First-principles data

With r2SCAN meta-GGA, we obtain for an O atom (bonded to 3 Ga; 3.89 Å from the defect) at an O vacancy holding one H (charge +1; as H on metal; the missing O was bonded to 3 Ga; nearest metals Ga at 1.8 Å, Ga at 2.1 Å, Ga at 2.4 Å, Ga at 3.2 Å and Ga at 3.5 Å) in amorphous Ga₂O₃ (remark: such values missed their lab check; a learned potential made the glass) a C_Q(¹⁷O) of 5.49 MHz and an asymmetry parameter η of the electric field gradient tensor of 0.74.
Calculations on an interstitial H atom in theta-aluminum(III) oxide [C2/m] (spin magnetic moments of 0 and 1 μB in charge states +1 and 0, respectively) with DD-r2SCAN (remark: one charge is never the lowest (negative U)) yield an E(+1/0) - E_VBM of 6.56 eV and an E_CBM - E(+1/0) of 2.09 eV.
With r2SCAN+rVV10, we obtain for the band of the Ru-C stretch of C bonded to O and Ru (one mode per cell) at the reacting site after the step O-Ru(C5H5)(CO)2* + H2O → O-Ru(OH)(CO)2* + CpH (earlier: RuCpEt(CO)2 binds at O-H and loses Et as C2H6) on SiO₂(101) (α-cristobalite, 4.9 single silanols/nm²) (in-plane cell area of 1.6 nm²) (remark: the product may have lower forms) a mean length of the bonds involved in the stretch of 1.794 angstrom, a Cartesian interatomic force constant along the bond of 20.5 eV/Å² and a band composition (share of the assigned motion) of 72 %.
Calculations on a recoiling Ga atom in InGaAs₂ (CuAu-type ordered zincblende, As_4 first-neighbour shell, 144 atoms, T = 0 K, direction [-0.61 -1 0.69] at 12° to the closest bond, passing 0.5 Å from the As atom 2.4 Å ahead, one MD run with a 15.7 eV recoil) with r2SCAN molecular dynamics yield a ΔE_pot at 650.39 fs (relative to the pristine crystal) of 9.09 eV and a ΔE_pot at 980.39 fs (relative to the pristine crystal) of 7.83 eV.
With PBEsol + harmonic transition-state theory on rescaled r2SCAN geometries and vibrations, we obtain for interstitial P (Pᵢ) diffusion in tungsten monocarbide (WC) [P6̄m2] (P replacing C at rest, the C atom expelled, fastest in-plane direction of (001), 1 bar PH₃ + 1 bar H₂, ideal dilute solution, no compound phase) (remark: not checked against measurements; the small cell strains the interstitial, raising its energy; the small cell strains the saddle, raising its energy; the barrier within one plane is at rougher settings; one saddle of the network is mostly a move of host atoms, with an assumed prefactor; one hop wasn't confirmed by a DFT saddle, so a barrier may be higher) a common logarithm of the permeability coefficient in atoms per metre per second at 100 °C of -79.1, a common logarithm of the permeability coefficient in atoms per metre per second at 400 °C of -33.8 and a common logarithm of the permeability coefficient in atoms per metre per second at 800 °C of -12.7.
Calculations on one impact of a neutral 25 eV Ne atom on fluorinated (1̄11) surface of monoclinic HfO₂ with 18.3 fluorine atoms per square nanometer (incident at 90° to the surface plane, undeflected path 1.14 Å from F and 1.30 Å from Hf, respectively 1.0 Å above and 0.5 Å below the highest host atom, depth positive below that atom, target temperature 0 K) with r2SCAN molecular dynamics (remark: one trajectory, not a mean) yield a projectile kinetic energy at 31.8 fs of 6.85 eV, a projectile kinetic energy at 65.4 fs of 1.05 eV, a projectile kinetic energy at 107.3 fs of 0.52 eV, a projectile kinetic energy at 149 fs of 0.08 eV and a projectile kinetic energy at 223.6 fs of 0.65 eV.
Calculations on the reaction O(surface) + Cl2(g) → 2 Cl(surface) + 1/2 O2(g) on Cl-substituted rutile GeO₂(110) (initially bare, 2.8 O/nm² replaced, 2 Cl per O) (surface area of 1.07 nm² per cell) with RPBE//r2SCAN+rVV10 (remark: not checked against measurements; sensitive to the slab's thickness) yield a mean ΔE_rxn from zero up to this coverage of 0.31 eV.
Calculations on Zr-site Ta neighboring an interstitial H atom in monoclinic zirconium(IV) oxide [P2₁/c] (C1 geometry, q = -1) with HSE06 at r2SCAN's lattice yield a d(H–Ta) at the defect of 1.801 angstrom.
Calculations on a Ga atom (bonded to 4 O; 3.72 Å from the defect) at an O vacancy (charge +2; the missing O was bonded to 3 In and 1 Zn; nearest metals In at 2.3 Å, In at 2.3 Å, In at 2.4 Å, Zn at 2.8 Å and Zn at 3.3 Å) in amorphous indium gallium zinc oxide with an atomic ratio of In:Ga:Zn = 2:1:3 with HSE06 on r2SCAN geometries (remark: such values missed their lab check; a learned potential made the glass) yield a ⁷¹Ga quadrupolar coupling constant C_Q of -11.8 MHz.
With HSE06 hybrid DFT, we obtain for an O vacancy with added 2 H near the interface of amorphous HfO2 on amorphous SiO2 (model 2) (1.0 Å into the amorphous HfO2 from interface 1) (remark: one site in one model) a total spin moment in charge state +1 of 1 Bohr magnetons and a highest Hirshfeld atomic spin density, on Hf, q = +1 of 0.42 Bohr magnetons.
Calculations on a Ga atom (bonded to 4 O; 2.92 Å from the defect) at an O vacancy (charge 0; the missing O was bonded to 2 Ga and 1 Zn; nearest metals Zn at 1.3 Å, Ga at 1.5 Å, Ga at 2.9 Å, Ga at 3.2 Å and Ga at 3.3 Å) in amorphous In-Ga-Zn oxide (In:Ga:Zn = 1:4:1) with LAK on r2SCAN geometries (remark: such values missed their lab check; a learned potential made the glass) yield a ⁷¹Ga quadrupolar coupling constant C_Q of -23.2 MHz.
With RPBE//rev-vdW-DF2, we obtain for the reaction AlCpI2* → AlI2* + (Cp)* on Al/Cu-terminated η2-CuAl(001) (axes b < c < a) (remark: an adsorbate's ring lies on the surface, and has nearly left its metal) a forward activation barrier from the adsorbed reactant of 1.03 eV.